Simulation summary

r²SCAN+rVV10 predicts that Ba3MnPuS6 (space group R-3c) has a heat of formation of -2.10 eV per atom.

r²SCAN+U+rVV10 predicts that C2H14F4N2O2V (space group P-1) has a heat of formation of -1.07 eV per atom.

r²SCAN+rVV10 gives Ga(NH3)3F3 (space group P2_1/c) a heat of formation of -1.11 eV per atom.

r²SCAN+U+rVV10 gives NiICl (space group C2/m) a heat of formation of -0.63 eV per atom.

r²SCAN+rVV10 predicts that (NH4)2Cd3(SO4)3(OH)2·2H2O (space group Cmc2_1) has a heat of formation of -1.20 eV per atom.

r2SCAN meta-GGA predicts that HfTiNb2C4 (space group P2/m) has a heat of formation of -0.84 eV per atom.

r2SCAN meta-GGA predicts that Cu10ZnAl6 (space group P-31m) has a heat of formation of -0.15 eV per atom.

r2SCAN meta-GGA gives Mg3Ru (space group Pmmn) a heat of formation of 0.00 eV per atom.

r2SCAN meta-GGA predicts that Pd14CuSi (space group Amm2) has a heat of formation of -0.12 eV per atom.

r2SCAN meta-GGA gives Zr3SiC2 (space group P6_3/mmc) a heat of formation of -0.92 eV per atom.

r²SCAN+rVV10 gives TaNi2TeSe2 (space group P2_1/m) a heat of formation of -0.54 eV per atom.

r2SCAN meta-GGA predicts that CaLa2Pd4Ga2 (space group C2/m) has a heat of formation of -0.81 eV per atom.